Computed values

r2SCAN+rVV10 gives the reaction Si-O + HCl → Si-Cl + H-O of one molecule with one Si-O bond in SiOₓ glass (x = 1.75, simulated as Si₄₀O₇₀) (TS structure for a 1.63 Å scissile bond chosen as representative, where the attacked silicon has 4 O ligands and the leaving oxygen binds 2 Si at 137° to the bond) (remark: the glass is a bond-switching model) a leaving-group distance d(Si–O_lg) at the attacked Si of 1.85 Å, a distance between the attacked Si and the Cl of the molecule of 2.43 Å, a distance d(Cl–H) between the molecule's Cl and the H being transferred of 1.83 Å and a leaving O–transferred H separation of 1.03 Å. transition-state theory on r2SCAN+rVV10 predicts that the etch step *Ga + *AsH + HF(g) + H2O(g) → *Ga-F + *AsH-H + H2O(g) (HF splitting its H-F bond over Ga and AsH, with H2O as the proton's relay) on GaAs(100)-(2×2) terminated by As dimers each carrying one H (A = 1.28 nm² per surface cell) (remark: not checked against measurements) has a log10 of the surface reaction rate constant in s⁻¹ at 25 °C, from the adsorbed state of -3.5, a log10 of the surface reaction rate constant in s⁻¹ at 250 °C, from the adsorbed state of 2.8 and a log10 of the surface reaction rate constant in s⁻¹ at 600 °C, from the adsorbed state of 6.1. optB86b-vdW on r2SCAN geometries predicts that vacancy-mediated migration of Hf in ruthenium monosilicide (Pm-3m) (Si-site substitutional–vacancy pair, vacancy also on the Si site) (remark: the same calculation in r2SCAN missed its lab check) has a Q at fixed vacancy concentration of 3.49 eV. HSE06 gives Cd on Ga's site next to Fe on Ga's site in wurtzite GaN (P63mc) (charge -1, spin 5/2, about Cs symmetry, nucleus: Fe with 4 N at 1.90 to 1.99 Å, part of the defect and with the most spin) (remark: transition-metal guests' couplings missed their lab check; the orbital term is left out, and may be large) a ⁵⁷Fe hyperfine coupling constant A_1 (principal values A_1, A_2, A_3 in order of increasing magnitude) of -15.0 MHz, a ⁵⁷Fe hyperfine principal value of intermediate magnitude of -15.0 MHz, a largest-magnitude principal component of A(⁵⁷Fe) of -15.6 MHz and a ⁵⁷Fe Fermi contact hyperfine term due to core spin polarization of -27.2 MHz. PBEsol on r2SCAN+rVV10 geometries gives a free-standing (101) film of 6 cation layers cut from tetragonal (P42/nmc) ZrO2 (indexed on a 3.6 × 3.6 × 5.2 Å cell, with 2 H2O taken up on each face, doped with 2 Y for Zr and 1 O vacancy per 45 Å² cell, dopants in the outermost cation layer) (remark: not checked against measurements; sensitive to the arrangement of H) a doping-induced shift of the dopant-side vacuum level relative to the far-side vacuum level of -1.12 eV. r2SCAN gives Pdᵢ diffusion in tungsten (Pm-3n) a Bader atomic charge of palladium in the transition-state configuration of -1.09 e, a μ(Pd) at the transition state of 0 μB, a saddle-point relaxation volume of 21.9 Å^3 and a shortest Pd–W separation in the transition-state geometry of 2.21 Å. HSE06 predicts that an O vacancy with added H near the interface of nitrided SiO2 on the polar faces of 4H-SiC (0.6 Å into nitrided a-SiO₂ from interface 2 (C-face 4H-SiC(000-1)/SiO₂)) (remark: one site in one model; the passivant doesn't stay bonded at the defect) has a total spin magnetic moment (q = +1) of 0.00 μB, a nearest-neighbor distance of the H atom, to N, charge state +1 of 1.029 Å and an IAO charge of the H atom, charge state +1 of 0.34 e. r2SCAN with HSE06 band edges gives Sr incorporated on the In sublattice (Sr_In) in ordered In₀.₁₂₅Al₀.₈₇₅N (Cm) (ordered alloy phase, chemical potential of strontium set to -2.06 eV and of indium to 0 eV, measured from their elemental values) (remark: not checked against measurements) an E_form at the VBM (q = +1) of 3.72 eV, an E_form at the VBM (q = -1) of 6.34 eV and an energy of defect formation with the Fermi level at the gap centre of 4.08 eV. r2SCAN+rVV10 predicts that the band of the antisymmetric Si-C stretch of CH3 bonded to Si (mixed with the motion of the slab's own bonds; rock of CH3 bonded to Si; 2 modes per cell) at the reacting site before the step O-SiMe3* + SiCl4 → O-SiCl3* + SiMe3Cl (earlier: SiMe3(NMe2) binds at O-H and loses NMe2 as HNMe2) on SiO₂(101) (α-cristobalite, 4.9 single silanols/nm²) (A_cell = 1.6 nm²) (remark: such values missed their lab check in r2SCAN+rVV10; less sure, as it couples to atoms that were held) has an ω_harm (intensity-weighted mean) of 690 1/cm and a vibrational wavenumber in the harmonic approximation with hydrogen exchanged for deuterium of 589 1/cm. RPBE//rev-vdW-DF2 gives the dissociation of adsorbed PH₃ into adsorbed PH₂ and H on Cu(111) (remark: not checked against measurements) a reaction energy E_rxn, non-interacting separate adsorbates of -0.03 eV. r2SCAN predicts that Ru substituting for Si at the coincidence interface of Si-terminated CoSi2(111) with Ti(0001) (one solute atom per 0.86 nm², matched at 7:12 surface cells, rotated by 10.9°, Ti strained by -2.2% and -2.2%) (remark: not checked against measurements; an idealized interface, with no sites tried inside the Ti; the partner has distorted; a lower, rearranged form isn't counted; the host has moments that may be an artifact; the interface was relaxed in a higher electronic state; the conductor would break within itself first) has an E_seg^FS from substitutional bulk CoSi₂ to the Ti fracture surface (negative = favorable) of 0.25 eV. PBE0-D3(BJ)/SMD//B3LYP-D4 predicts that the aqueous cleavage of the Ti-N bond of Ti(OH)3-NH2 (a cluster model of the oxidised surface of a nitride of Ti) by H2O2 (keeping its O-O bond) (3 further explicit waters, etchant at 1 mol/L, a path on which the metal first binds the new group) (remark: this method missed its lab check; no saddle was found, so a constrained structure stands in for it; includes the metal's uptake of water; the metal may hold too few waters) has a Gibbs free energy of the first transition state (Ti-O bond formation) relative to the separated reactants at 25 °C of 0.3 kJ mol⁻¹. r2SCAN+rVV10 on r2SCAN geometries gives an added magnesium atom in borosilicate glass with B:Si = 4:15 (defect charge +1, E_F at mid-gap, mean over cells (lowest-energy site in each)) (remark: not checked against measurements; the glass is a bond-switching model) a formation energy in the Mg-rich limit (bulk Mg reference) of 0.51 eV and a dissolution energy with respect to a free Mg atom of -1.30 eV. r2SCAN+rVV10//rev-vdW-DF2 gives the reaction Ru(PhEt)(chd)(g) + 37/3 O3(g) → Ru(s) + 14 CO2(g) + 9 H2O(g) (PhEt: ethylbenzene, chd: 1,3-cyclohexadiene) (remark: this method missed its lab check, putting depositions too far uphill) a ΔE_el for the reaction of -98.30 eV, a reaction free energy ΔG(T = 200 °C, p_i = 1 bar for each gas) of -104.35 eV, a reaction free energy ΔG(T = 300 °C, p_i = 1 bar for each gas) of -105.72 eV and a reaction free energy ΔG(T = 400 °C, p_i = 1 bar for each gas) of -107.07 eV. PBEsol on HSE06 geometries predicts that Fe on Ge's site in rutile GeO2 (P42/mnm) (charge -1, spin 5/2, about D2h symmetry) has a total net spin on iron atoms of 4.05 electrons, a total net spin on germanium atoms of 0.06 electrons and a total net spin on oxygen atoms of 0.89 electrons. r2SCAN+rVV10 predicts that the band of the N-H stretch of NH bonded to two Si (one mode per cell) at the reacting site after the step N-H* + B2H6 → N-B2H5* + H2 on NH₂/NH-terminated β-Si₃N₄(0001) (6.0 NH₂ nm⁻², 6.0 NH nm⁻²) (A_cell = 1.5 nm²) (remark: not checked against measurements; the product may have lower forms) has an IR intensity per cell with the field normal to the surface of 14 km/mol. r2SCAN+rVV10 predicts that Cl-adsorbed Au(100) (θ = 17.8 Cl/nm², initially adsorbate-free surface) (A = 1.34 nm² per surface cell) (remark: a lower structure may exist; a rebuilt layer, which a real surface needn't reach) has a mean Bader charge before the modification, lifted surface Au bonded to 4 Cl of the added atoms of -0.05 e, a final mean Bader charge on lifted surface Au with 4 bonds to added Cl of 0.80 e, an initial (pre-modification) average length of the surviving Au–Au back bonds of a lifted surface Au that gains 4 Cl from the added atoms of 2.900 Å and a mean interatomic distance r(Au–Au) in the intact back bonds once the surface is modified, for a lifted surface Au with 4 added Cl attached of 3.429 Å. r2SCAN molecular dynamics predicts that one impact of a neutral 25 eV He atom on bare monoclinic HfO2(-111) (incident along the normal, on a line that passes 0.80 Å from O 1.2 Å below the top and 1.59 Å from Hf 1.2 Å below the top, slab at 0 K) (remark: one trajectory, not a mean) has a largest depth attained by He along the inward normal from the uppermost host atom (negative above it) of 3.48 Å, a smallest projectile–Hf internuclear distance during the collision of 1.18 Å and a smallest projectile–O internuclear distance during the collision of 1.08 Å. PBEsol on r2SCAN+rVV10 geometries gives the RuO₂/o-Hf₀.₅Zr₀.₅O₂/RuO₂ stack in short circuit ((001)-oriented Pca2_1 film, O-terminated (100) electrodes) (8 cation planes thick, ordered alloy, rutile RuO2 strained to fit the film, abrupt single-domain model, polarization counted from cubic fluorite, with 1/2 O removed and 1/2 N added for each outermost cation at its top interface) (remark: not checked against measurements; an electrode reconstructed; sensitive to spin; such voltages were far off in lab checks, mostly with the wrong sign) a top-minus-bottom electron barrier asymmetry at D = 0, expressed as a voltage of -0.69 V. r2SCAN molecular dynamics predicts that the recoil ejection of Mo from the surface of F-modified Mo(110) (1.2 F nm⁻² added to the bare surface) (outward normal kick of 8.21 eV, Mo site with 10 Mo-Mo and 1 Mo-F bonds to the surface, 1.48 Å down from the uppermost atom, 0.84 nm² surface cell at 0 K, one trajectory) has a spin moment inside the atomic spheres of the molybdenum at 14.31 fs of 0.00 μB, a spin moment inside the atomic spheres of the molybdenum at 26.78 fs of 2.25 μB, a spin moment inside the atomic spheres of the molybdenum at 43.57 fs of 3.26 μB, a spin moment inside the atomic spheres of the molybdenum at 62.48 fs of 3.88 μB, a spin moment inside the atomic spheres of the molybdenum at 82.1 fs of 4.17 μB and a spin moment inside the atomic spheres of the molybdenum at 108.25 fs of 4.35 μB. r2SCAN+rVV10//rev-vdW-DF2 predicts that the decomposition of chemisorbed or physisorbed CH₂OH to surface-bound CHOH and H on Hf/N-terminated HfN(100) (remark: not checked against measurements) has a reaction energy E_rxn, non-interacting separate adsorbates of 0.98 eV. HSE06 on r2SCAN+rVV10 geometries predicts that strontium-doped Hf₀.₅Zr₀.₅O₂ in the polar Pca2_1 phase, Sr on 3.12% of cation sites with compensating V_O on 1.56% of O sites ((001) film, in-plane biaxial strain 0%, a single quasi-random Zr₁₆Hf₁₅SrO₆₃ configuration) (remark: not checked against measurements) has a calculated energy gap (counting any defect levels) of 5.16 eV. RPBE on r2SCAN geometries predicts that solute La atoms in osmium (P6₃/mmc) (remark: the same calculation in r2SCAN missed its lab check on differences between solutes; may not be converged with the cell's size; this route is in doubt) has an equilibrium vacancy-mechanism diffusion activation energy Q, measured from its lowest-energy site of 4.37 eV. PBEsol ΔSCF on HSE06 geometries gives an O atom (bonded to 2 Si at 1.59 to 1.78 Å with an angle of 120°; 2.3 Å from the defect's centre; 5.8 Å into the amorphous SiO2 from the other interface) at interstitial H (charge -1; 6.0 Å into the amorphous SiO2 from the interface) in a stack of SiO₂ on (111)-oriented Si (remark: atoms' shifts narrowly missed their lab check; one small model of the interface) an O 1s core-electron binding energy shift (ΔCEBE), zeroed at the interior average of the amorphous SiO₂ film without the defect of -2.41 eV, an initial-state O 1s CLS vs. the mean line of the defect-free a-SiO₂ interior of -1.97 eV and a core-hole relaxation contribution to the O 1s chemical shift vs. the defect-free a-SiO₂ interior average of -0.44 eV. RPBE//r2SCAN+rVV10 predicts that the removal of one surface atom as ZrCl4(g) on bare m-ZrO₂(001) in a rearranged geometry after 1:2 exchange of oxygen for chlorine at 5.6 O sites/nm² (A = 1.07 nm² per surface cell) (remark: not checked against measurements; a rebuilt layer, which a real surface needn't reach; an upper bound) has a ΔE_removal at the most favorable site found, with any ligands drawn from the surface of 0.63 eV. PBEsol predicts that anatase TiO2 with 1 Zn for Ti and 1 W for Ti in 16 formula units (lowest arrangement found, stress-free, space group Pmm2, the ideal anatase cell's axes a ≤ b) (remark: the same calculation in PBEsol on the r2SCAN+rVV10 structure missed its lab check) has an ε_∞,aa of 6.70, a relative permittivity at optical frequencies for E ∥ b of 6.63 and a c-axis electronic dielectric constant of 6.01. RPBE//rev-vdW-DF2 gives the reaction Si3H8* → SiH3SiH2SiH2* + H* on Si-terminated Mo3Si(110) precovered with 7.4 Br per nm² (1.35 nm² cell) (remark: not checked against measurements; it may split as it lands) a reaction energy E_rxn, non-interacting separate adsorbates of 1.09 eV. r2SCAN-D4//ωB97X-D3(BJ) gives the gas-phase ion-pair formation e⁻ + RuH(iPr-amd)(CO)2 → RuH(iPr-amd)(CO)⁻ + CO⁺ + e⁻ (iPr-amd: N,N'-diisopropylacetamidinato) (remark: not checked against measurements) a 0 K thermochemical limit for the reaction of 14.88 eV. r2SCAN on HSE06 geometries predicts that S on a lattice site adjacent to a monovacancy (S_Ge–V_Ge) in diamond-cubic germanium (at the measured lattice, charge +1, spin 1/2, about Cs symmetry, nucleus: Ge with 4 Ge at 2.45 to 2.46 Å, 4.16 Å from the atom with the most spin) (remark: probably depends on the cell's size; sensitive to the k-mesh; rough, as it's sensitive to the k-mesh; the isotropic part lacks core polarization) has an isotropic ⁷³Ge hyperfine constant of -6.64 MHz and a b(⁷³Ge) (hyperfine tensor with A∥ = a + 2b) of -2.17 MHz. B3LYP-D4/C-PCM gives the third intermediate in the aqueous cleavage of the Si-P bond of SiF3-PH2 (a cluster model of phosphorus-doped silicon) by HF (3 further explicit waters, etchant at 1 mol/L, associative path; at this point: adduct) an interatomic distance r(Si-P) for the bond to the departing group of 2.566 Å, an interatomic distance between Si and O in the new bond of 1.822 Å and a ∠(new bond, bond to LG) of 87 deg. r2SCAN gives 3C-SiC:V (F-43m, 1.56% of Si sites, [V] = 7.6×10²⁰ cm⁻³) (ordered doping, neutral -42m-symmetry centers, lattice parameters constrained to undoped r2SCAN values, excluding spin-orbit coupling) (remark: not checked against measurements; another form is close in energy, and other methods may prefer it; other states lie between the host-like edges) a calculated change in the gap between the host-like VBM and CBM on doping of 0.048 eV. r2SCAN + T-matrix and Boltzmann transport predicts that Mg incorporated on the C sublattice (Mg_C) in 3C-silicon carbide (charge state 0, off-center Mg resembling a vacancy-interstitial pair, defect density 1e20 cm⁻³) (remark: this method missed its lab check; may not be converged in the phonon mesh) has a lattice thermal conductivity reduction at 300 K of 63 % and an added lattice thermal resistivity Δ(1/κ_L) at 300 K of 3.4 m K/kW.